Computed values

r2SCAN run on Ga2Au2HfSr in P-6m2 finished: density of states within about 0.2 eV of the Fermi level = 0.279 states/eV per atom, Drude plasma energy (mean over directions) = 3.640 eV, Drude plasma energy (in the basal plane) = 3.967 eV, Drude plasma energy (along c) = 2.877 eV, resistivity times mean free path, ρλ (mean over directions) = 25.62 10⁻¹⁶ Ω m², resistivity times mean free path, ρλ (in the basal plane) = 24.91 10⁻¹⁶ Ω m²
r²SCAN+SOC run on Al2Cu4TiHf in P-6m2 finished: density of states within about 0.2 eV of the Fermi level = 0.351 states/eV per atom
r2SCAN run on GaCuAu in P3m1 finished: density of states within about 0.2 eV of the Fermi level = 0.284 states/eV per atom, mean Fermi velocity = 9.456 10⁵ m/s, Drude plasma energy (mean over directions) = 7.460 eV, Drude plasma energy (in the basal plane) = 7.920 eV, Drude plasma energy (along c) = 6.440 eV, resistivity times mean free path, ρλ (mean over directions) = 9.915 10⁻¹⁶ Ω m²
vdW-DF3-opt2 run on Cu2IrHf in P4/mmm, on the lattice of HfIrRh2 finished: density of states within about 0.2 eV of the Fermi level = 0.738 states/eV per atom, mean Fermi velocity = 3.465 10⁵ m/s
optB86b-vdW run on MgSc2C in R-3m finished: density of states within about 0.2 eV of the Fermi level = 0.778 states/eV per atom, mean Fermi velocity = 2.544 10⁵ m/s
HSE06 run on Zr2HfN in C2, -0.5% uniaxial strain along [100] finished: density of states within about 0.2 eV of the Fermi level = 0.232 states/eV per atom, energy relative to the unstrained cell = 0.286 meV/atom, uniaxial stress, positive in tension = -0.993 GPa
r2SCAN run on PtLaAs in I4_1md, +3% biaxial strain in the (110) plane, other dimensions held finished: density of states within about 0.2 eV of the Fermi level = 0.423 states/eV per atom, energy relative to the unstrained cell = 30.85 meV/atom, mean in-plane stress, positive in tension = 6.679 GPa
LDA run on CdNiYSi2 in I-4m2 finished: density of states within about 0.2 eV of the Fermi level = 0.242 states/eV per atom
PBEsol run on Al2GaBSb4 in R3m finished: density of states within about 0.2 eV of the Fermi level = 0.036 states/eV per atom, shear modulus (Hill average) = 33.00 GPa, Young's modulus (Hill average) = 83.47 GPa, elastic constant C11 = 102.2 GPa, elastic constant C12 = 34.98 GPa, elastic constant C13 = 32.55 GPa
LDA (VWN) run on ZnAgCd in P-6m2 finished: density of states within about 0.2 eV of the Fermi level = 0.241 states/eV per atom, mean Fermi velocity = 11.46 10⁵ m/s
HSE06 run on Au2Pd in C2/m finished: density of states within about 0.2 eV of the Fermi level = 0.245 states/eV per atom
r2SCAN run on Mo2WTaN4 in P-3m1, at 3 GPa finished: density of states within about 0.2 eV of the Fermi level = 0.317 states/eV per atom
MS-PBEl run on In2Ti6P in P-62m finished: density of states within about 0.2 eV of the Fermi level = 0.763 states/eV per atom
HSE06 run on VZr2C in P-6m2, on the lattice of Zr2TiC finished: density of states within about 0.2 eV of the Fermi level = 0.646 states/eV per atom
HSE06 run on Sn2Zn2MgSe5 in R3m finished: density of states within about 0.2 eV of the Fermi level = 0.048 states/eV per atom
PBEsol run on Cu2Pd3Ge in Cmmm, -2% uniaxial strain along [010] finished: density of states within about 0.2 eV of the Fermi level = 0.259 states/eV per atom, energy relative to the unstrained cell = 1.992 meV/atom, uniaxial stress, positive in tension = -2.409 GPa